{"formula": "aluminum antimonate (AlSbO4)", "sg": "Cmmm", "case": "temperature: 300", "xc": "Boltzmann equation in PET-MAD, on a structure that the potential relaxed and DFT didn't", "average lattice thermal conductivity at room temperature from the Boltzmann transport equation with a machine-learned potential [W/m-K]": 40.88, "maximum directional lattice thermal conductivity κ_lat at room temperature (BTE with MLIP force constants) [W/m-K]": 55.21, "LTC in the most thermally resistive direction at room temperature from the phonon Boltzmann equation with MLIP force constants [W/m-K]": 26.83, "max/min LTC anisotropy at room temperature (MLIP-BTE)": 2.06, "mean lattice contribution to the thermal conductivity at room temperature with all elements monoisotopic (Boltzmann equation, machine-learnt potential) [W/m-K]": 41.30, "avg. phonon linewidth/frequency (300 K, BTE, ML potential) [%]": 0.79}
{"formula": "rock-salt yttrium nitride", "sg": "Fm-3m", "case": "temperature: 300", "xc": "Boltzmann equation in PET-MAD, on a structure that the potential relaxed and DFT didn't", "average lattice thermal conductivity at room temperature from the Boltzmann transport equation with a machine-learned potential [W/m-K]": 16.71, "maximum directional lattice thermal conductivity κ_lat at room temperature (BTE with MLIP force constants) [W/m-K]": 16.71, "LTC in the most thermally resistive direction at room temperature from the phonon Boltzmann equation with MLIP force constants [W/m-K]": 16.71, "max/min LTC anisotropy at room temperature (MLIP-BTE)": 1.00, "mean lattice contribution to the thermal conductivity at room temperature with all elements monoisotopic (Boltzmann equation, machine-learnt potential) [W/m-K]": 16.71, "avg. phonon linewidth/frequency (300 K, BTE, ML potential) [%]": 1.96}